Q: What does DFT (PBEsol) give for La5NO2Se2S2 in C2/m?
A: The formation enthalpy is -2.5 eV/atom.

Q: What does DFT (r2SCAN) give for the (100) facet of Ag2CuSbSe4 in I-42m (8.6 Å thick film)?
A: The WF is 5.1 eV.